{"compound": "UNa2O4", "space_group": "Cmmm", "method": "r2SCAN", "remark": "without LO-TO splitting", "maximum zone-center phonon frequency (no LO-TO splitting) [cm-1]": 690}
{"compound": "AgHBr2", "space_group": "I4/mcm", "method": "WC", "remark": "without LO-TO splitting", "maximum zone-center phonon frequency (no LO-TO splitting) [cm-1]": 1071}
{"compound": "NiGe2SeTe2", "space_group": "I4/mmm", "method": "PBEsol", "remark": "not the ground state; doubtful; without LO-TO splitting", "maximum zone-center phonon frequency (no LO-TO splitting) [cm-1]": 238}
{"compound": "SnCdMg3O6", "space_group": "R3m", "method": "PET-OMat-S (machine-learned potential)", "remark": "without LO-TO splitting", "maximum zone-center phonon frequency (no LO-TO splitting) [cm-1]": 644}
{"compound": "C5Cl3BrOS", "space_group": "P21/c", "method": "rVV10", "remark": "without LO-TO splitting", "maximum zone-center phonon frequency (no LO-TO splitting) [cm-1]": 1664}
{"compound": "Ga3Sc6Cd2Mg", "space_group": "C2/m", "method": "PBEsol", "remark": "without LO-TO splitting", "maximum zone-center phonon frequency (no LO-TO splitting) [cm-1]": 326}
{"compound": "Zn2PbCs2S4", "space_group": "C2/m", "method": "PET-OMat-S (machine-learned potential)", "remark": "without LO-TO splitting", "maximum zone-center phonon frequency (no LO-TO splitting) [cm-1]": 303}
{"compound": "AlCoSc2", "space_group": "P4/mmm", "method": "r2SCAN", "remark": "without LO-TO splitting", "maximum zone-center phonon frequency (no LO-TO splitting) [cm-1]": 291}
{"compound": "Co5Y2Sb2", "space_group": "P4/mmm", "method": "PBEsol", "remark": "without LO-TO splitting", "maximum zone-center phonon frequency (no LO-TO splitting) [cm-1]": 274}
{"compound": "PtRu5Nb4", "space_group": "C2/m", "method": "PET-MAD-S 1.6 (machine-learned potential)", "remark": "without LO-TO splitting", "maximum zone-center phonon frequency (no LO-TO splitting) [cm-1]": 237}
{"compound": "Co2MgO3", "space_group": "C2/m", "method": "rigid-ion Morse (force field)", "remark": "without LO-TO splitting", "maximum zone-center phonon frequency (no LO-TO splitting) [cm-1]": 681}
{"compound": "Al3CuP2Te2", "space_group": "P-4m2", "method": "vdW-DF-cx", "remark": "without LO-TO splitting", "maximum zone-center phonon frequency (no LO-TO splitting) [cm-1]": 418}
{"compound": "AlLa4SbSe2", "space_group": "P2/m", "method": "PBEsol", "remark": "without LO-TO splitting", "maximum zone-center phonon frequency (no LO-TO splitting) [cm-1]": 234}
{"compound": "NiCo4RhPt2", "space_group": "P4/mmm", "method": "r2SCAN", "remark": "without LO-TO splitting", "maximum zone-center phonon frequency (no LO-TO splitting) [cm-1]": 254}
{"compound": "Rh2SiAs", "space_group": "Pmc21", "method": "MACE-MPA-0 (machine-learned potential)", "remark": "without LO-TO splitting", "maximum zone-center phonon frequency (no LO-TO splitting) [cm-1]": 346}
{"compound": "Na6GeSO8", "space_group": "I41/amd", "method": "MACE-MPA-0 (machine-learned potential)", "remark": "without LO-TO splitting", "maximum zone-center phonon frequency (no LO-TO splitting) [cm-1]": 1058}
{"compound": "Sr2SBr2", "space_group": "R-3m", "method": "rev-vdW-DF2", "remark": "without LO-TO splitting", "maximum zone-center phonon frequency (no LO-TO splitting) [cm-1]": 228}
{"compound": "Rb4HClBr2", "space_group": "P2/m", "method": "r2SCAN", "remark": "without LO-TO splitting", "maximum zone-center phonon frequency (no LO-TO splitting) [cm-1]": 463}
{"compound": "AlPbRh4Sc2", "space_group": "P4/mmm", "method": "HSE06", "remark": "without LO-TO splitting", "maximum zone-center phonon frequency (no LO-TO splitting) [cm-1]": 320}
{"compound": "C9H6FeO8", "space_group": "P-1", "system": "at 0.5 GPa", "method": "rVV10", "remark": "without LO-TO splitting", "maximum zone-center phonon frequency (no LO-TO splitting) [cm-1]": 3114}
{"compound": "Ni8Sb2P", "space_group": "C2/m", "method": "PBEsol", "remark": "doubtful: it relaxed to a cell whose proportions differ from the given one's by over 8%; without LO-TO splitting", "maximum zone-center phonon frequency (no LO-TO splitting) [cm-1]": 482}
{"compound": "Ga2AuPd", "space_group": "P4/mmm", "method": "HSE06", "remark": "without LO-TO splitting", "maximum zone-center phonon frequency (no LO-TO splitting) [cm-1]": 181}
{"compound": "VMnLi4As3O12", "space_group": "P1", "method": "PET-OMat-S (machine-learned potential)", "remark": "without LO-TO splitting", "maximum zone-center phonon frequency (no LO-TO splitting) [cm-1]": 926}
{"compound": "Pb2TlF5", "space_group": "I4/mmm", "method": "LDA", "remark": "without LO-TO splitting", "maximum zone-center phonon frequency (no LO-TO splitting) [cm-1]": 389}